First-principles data

Co₄Ni₃ (I4/mmm)
functional: EAM (force field)
remark: without LO-TO splitting
top zone-centre optical mode: 309 cm^-1

Pd₃Mg₇ (Im3̄m), at the lattice parameters of Pd₃In₇
functional: MS2
remark: doubtful
electronic density of states near the Fermi level (within about 0.4 eV): 0.395 states/eV per atom

Hg₅ZnSe₅Te (P3)
functional: Stillinger-Weber (force field)
cell volume per atom: 28.0 A^3/atom

FePd2Ni (P2/m)
functional: WC
magnetic moment per atom: 1.10 μ_B/atom